First-principles data

[ωB97X-D3(BJ)] gaseous SnCl2(NH2)2⁺, doublet, cation of: diamidodichlorotin: nitrogen–tin–nitrogen angle = 99 deg
[r²SCAN ΔSCF] alpha-quartz silicon dioxide, Si-site Pb, charge 0, atom: O with 1 Si at 1.62 Å and 1 Pb at 2.01 Å, 2.0 Å from the defect (remark: such values missed their lab check): change in oxygen 1s binding energy from its perfect-crystal value = -0.92 eV, initial-state term of ΔE_B(O 1s) (defective minus perfect crystal) = 0.14 eV, final-state contribution to the O 1s core-level shift relative to the perfect crystal = -1.06 eV
[HSE06] diamond cubic Si [Fd-3m], interstitial Nb, charge 0, spin 1/2, about C3v symmetry, nucleus: Nb with 10 Si at 2.45 to 2.81 Å, part of the defect and with the most spin (remark: not checked against measurements; sensitive to the k-mesh): eQV_zz/h of the ⁹³Nb nucleus = -19.6 MHz, asymmetry of the EFG tensor = 0.00
[optB88-vdW//rev-vdW-DF2] reaction HCOOH* → CHOH* + O* on Rh(211) precovered with 1.7 hfac per nm², 1.78 nm² cell, hfac: hexafluoroacetylacetonate (remark: the same calculation in rev-vdW-DF2 missed its lab check on clean surfaces' barriers; the search may have missed a lower arrangement of the layer; any barrier to entering the layer is left out): E_a,app (from the gas-phase reactant) = -0.07 eV
[r²SCAN+rVV10] pyridine adsorbed on bare GaN(10-10), 1.01 intact molecules per nm²: adsorbate charge state from Bader charge analysis (net charge, electron gain negative) = 0.09 e, adsorption-induced vacuum level shift = -1.64 eV
[r²SCAN+rVV10] clean ruthenium (0001) surface, reaction CHO2* → CHO* + O* at a full inhibitor layer of HCOOH (bound by HCOOH → CHO2* + ½ H2; 7.6 per nm²), cell footprint 1.57 nm²: d_TS(C–O) of the bond cleaved in the reaction = 2.04 Å, lower bound on the imaginary frequency of the transition state = 288 1/cm
[r²SCAN] hexagonal tungsten carbide [P-6m2], C-site Co, rich conditions defined by equilibrium with the elemental solids or by vacancy formation energies falling to zero, other intermetallic or compound phases disregarded (remark: not checked against measurements): defect formation energy of dissolved Co, W-rich chemical potentials, bulk Co reference = 5.60 eV, defect formation energy of dissolved Co, C-rich chemical potentials, bulk Co reference = 6.06 eV
[r²SCAN] non-crystalline InGaZnO4 formed by cooling at 3 kelvin per picosecond, Zn atom (bonded to 5 O; 3.04 Å from the defect) at interstitial H (charge -1; as a hydroxyl; nearest metals Zn at 2.3 Å, Zn at 2.5 Å, In at 2.6 Å, In at 2.6 Å and Ga at 3.0 Å) (remark: not checked against measurements; a learned potential made the glass; it may ionize in a larger cell; metals trap two of the electrons, and in HSE06 such forms are almost never as stable as charge +1; without the cell's charged background, about 0.2 eV higher per unit of positive charge; with the core hole its sign may differ): Zn 1s binding energy shift in the initial-state approximation, relative to the Zn mean in the pristine film = -0.41 eV, initial-state Zn 1s core-level binding energy shift relative to the same atom in the defect-free structure = -0.14 eV
[RPBE-D3//r²SCAN+rVV10] CF4 adsorbed on hydroxylated anatase TiO2(001), with 4.7 terminal OH per nm², coverage 0.78 per nm², intact (remark: not checked against measurements; the real surface's reconstruction is left out): E_slab+ads − E_slab − E_ads,free = -0.17 eV
[r²SCAN] P42/nmc tetragonal Hf0.5Zr0.5O2, Tb on 12.5% of cation sites, compensating O vacancies on 3.12% of O sites, stress-free, Hf14Zr14Tb4O62 SQS supercell, one configuration (remark: the same calculation in r2SCAN+rVV10 missed its lab check; the tetragonal cell is distorted, and is tetragonal only on average; nearer to cubic than to tetragonal): average low-frequency dielectric constant at constant strain = 33.5, smallest principal value of ε_r^S (static) = 26.1, middle principal static relative permittivity at fixed strain = 33.5, largest principal static ε_r at constant strain = 40.8
[DD-RSH-CAM] 3C-SiC [F-43m], B on C's site (remark: a lower state may be missing; this method missed its lab check on levels): zero-phonon line for electron capture in charge state 0 = 1.60 eV, lattice relaxation energy for electron capture by the 0 charge state = 0.39 eV, average phonon energy ⟨ħω⟩ for electron trapping at a defect of charge 0 = 88 meV, Huang–Rhys factor (lower bound) for electron capture in the 0 charge state = 4.4, classical electron capture barrier for charge state 0 = 0.94 eV, emission peak energy for radiative electron capture in charge state 0 = 1.21 eV
[binary-encounter-Bethe (BEB) theory on Hartree-Fock orbitals with an ωB97M-V threshold] gaseous SnMe(OH), name: hydroxo(methyl)tin (remark: not checked against measurements): k_iz (Maxwellian, T_e = 2 eV) = 4.7e-16 m³/s, k_iz (Maxwellian, T_e = 3 eV) = 2.9e-15 m³/s, k_iz (Maxwellian, T_e = 5 eV) = 1.6e-14 m³/s, k_iz (Maxwellian, T_e = 10 eV) = 7e-14 m³/s
[PBEsol (partly with r²SCAN force constants) + T-matrix and Boltzmann transport] C [Fd-3m], Cd on C's site, charge -2, no free-carrier scattering, 1e20 defects/cm³ (remark: the same calculation in r2SCAN missed its lab check on dopants that give free carriers; from a small supercell, whose images affect the defect strongly): avg. phonon-defect relaxation rate 1/τ_def (f = 4 THz) = 12 ns⁻¹, avg. phonon-defect relaxation rate 1/τ_def (f = 6 THz) = 1200 ns⁻¹, avg. phonon-defect relaxation rate 1/τ_def (f = 8 THz) = 87 ns⁻¹, avg. phonon-defect relaxation rate 1/τ_def (f = 12 THz) = 61 ns⁻¹, avg. phonon-defect relaxation rate 1/τ_def (f = 16 THz) = 130 ns⁻¹, avg. phonon-defect relaxation rate 1/τ_def (f = 24 THz) = 120 ns⁻¹
[r²SCAN+rVV10] wurtzite GaN with Zn on 8.33% of the cation sites and Zr on 8.33% of the cation sites, stress-free, one quasi-random Ga40Zn4Zr4N48 cell, lowest unconstrained path found for polarization reversal in 48 formula units: volume per cation site at the transition state = 23.93 Å³, lattice parameter ratio c/a of the transition-state structure = 1.630, calculated energy band gap (at the transition state) = 1.92 eV
[r²SCAN+rVV10] vacuum-separated Hf0.5Zr0.5O2 (111) slab containing 5 cation planes and constructed from the non-centrosymmetric orthorhombic structure (space group Pca2_1), polar axis c, Hf and Zr in alternate planes, at -1.5% biaxial strain, with 1 × (OH⁻ added on the positive face and H⁺ added on the negative face) per 44 Å² cell (remark: not checked against measurements): avg. O bond length (O CN = 2, positive polar face) = 2.03 Å, average Bader charge of 2-fold coordinated O on the positive polar surface = -1.29 e, avg. O bond length (O CN = 3, positive polar face) = 2.15 Å, average Bader charge of 3-fold coordinated O on the positive polar surface = -1.32 e, avg. O bond length (O CN = 4, positive polar face) = 2.17 Å, average Bader charge of 4-fold coordinated O on the positive polar surface = -1.34 e
[rev-vdW-DF2] RuCp2 adsorbed on bare W(110), coverage 0.88 per nm², intact (remark: partly dissociated, with a bond stretched by over 18%): shortest interfacial Ru-W bond, adsorbate Ru to substrate W = 2.67 Å
[r²SCAN+rVV10//rev-vdW-DF2] VP4 [C2/c] (remark: not checked against measurements): formation free energy at 200 °C with harmonic phonons, referenced to solid V and black phosphorus = -0.407 eV/atom, formation free energy at 300 °C with harmonic phonons, referenced to solid V and black phosphorus = -0.401 eV/atom, formation free energy at 400 °C with harmonic phonons, referenced to solid V and black phosphorus = -0.395 eV/atom
[LDA on r²SCAN+rVV10 geometries] Pca2_1 HfO2(111) ferroelectric capacitor with N-terminated VN(111) electrodes under short-circuit boundary conditions, 6 cation monolayers, rocksalt VN epitaxially strained to the ferroelectric, atomically sharp interfaces, monodomain, P referenced to the Fm-3m fluorite phase (remark: the same calculation in HSE06 missed its lab check; the electrode is strained by up to 7.3%; an electrode reconstructed; sensitive to the k-mesh; sensitive to spin): Φ_n (P pointing away from the interface) = 1.36 eV, n-type SBH (polarization into the interface) = 1.55 eV, hole barrier Φ_h at the interface with negative bound polarization charge = 2.93 eV, E_F − E_V at the interface that the polarisation points towards = 2.74 eV
[ωB97X-D3(BJ)] activated complex of the gas-phase reaction in which SiH4 silylates ZrCl4 to yield Zr(SiH3)Cl3 and HCl, along the singlet reaction coordinate: Zr···Cl separation in the bond undergoing cleavage = 2.68 Å, Mayer bond index of the breaking Zr···Cl bond = 0.48, H···Si separation in the bond undergoing cleavage = 2.09 Å, Mayer bond index of the breaking H···Si bond = 0.16, length of the forming Zr–Si bond = 2.78 Å, Mayer bond order of the incipient Zr···Si bond = 0.79
[one-shot HSE06 on r²SCAN+rVV10 orbitals and geometries] 4-cation-layer rutile (P42/mnm) SnO2(110) slab in vacuum, clean surface (remark: not checked against measurements; a one-shot gap may be too wide; the k-mesh can miss a band edge): mean electron affinity of the two faces = 6.27 eV, calculated energy band gap (counting any surface states) = 2.44 eV
[PBE0-D3(BJ) on r²SCAN+rVV10 geometries] ZrO2 glass, one He atom, deepest energy well in a single cell, centered 2.2 Å from the closest atom of the undisturbed matrix, with a closest contact of 2.33 Å between He and O (remark: not checked against measurements; a learned potential made the glass): gas insertion energy E_ins (w.r.t. the free gas, negative for binding) = 0.35 eV
[LAK on r²SCAN geometries] amorphous indium gallium zinc oxide with an atomic ratio of In:Ga:Zn = 4:2:3, O atom (of a hydroxyl; neighbours Zn at 1.98 Å (which has 4 O), In at 2.17 Å (5 O), In at 2.58 Å (5 O); H at 0.982 Å; 0.98 Å from the defect) at interstitial H (charge +1; as a hydroxyl; nearest metals Zn at 2.5 Å, In at 2.6 Å, In at 2.9 Å, In at 3.1 Å and Ga at 3.2 Å) (remark: such values missed their lab check; a learned potential made the glass; the sign means little, as η is near 1): ¹⁷O quadrupolar coupling constant C_Q = -5.97 MHz, asymmetry η_Q of the quadrupole coupling tensor = 0.91
[LC-ωPBE-D3(BJ)/SMD//B3LYP-D4] ethylenediamine-assisted reaction Si(OH)2F-OSiH3 + H2O (aq, Si-O cleavage, SiO2 cluster model), 3 extra explicit H2O, [etchant] = 1 M, associative pathway (remark: this method missed its lab check): ΔG of the reactant complex vs. separated reactants (25 °C) = -12.0 kJ mol⁻¹, relative Gibbs free energy of TS1 (Si-O bond forming and 2 H transfers, 25 °C, separated reactants set to zero) = 32.6 kJ mol⁻¹, Gibbs free energy of the intermediate (adduct) relative to the separated reactants at 25 °C = -2.8 kJ mol⁻¹, G_rel(TS2) at 25 °C (Si–O bond rupture, isolated reactants = 0) = 29.4 kJ mol⁻¹, relative Gibbs energy of the post-reaction complex (25 °C, separated reactants as zero) = -4.8 kJ mol⁻¹
[r²SCAN] amorphous indium gallium zinc oxide with an atomic ratio of In:Ga:Zn = 1:3:2, O atom (bonded to 2 Ga and 1 Zn; 3.10 Å from the defect) at an O vacancy (charge +2; the missing O was bonded to 1 In, 1 Ga and 2 Zn; nearest metals In at 2.4 Å, Zn at 2.5 Å, Zn at 2.8 Å, Ga at 3.0 Å and Ga at 3.3 Å) (remark: such values missed their lab check; a learned potential made the glass): ¹⁷O quadrupolar coupling constant C_Q = 4.98 MHz, asymmetry η_Q of the quadrupole coupling tensor = 0.47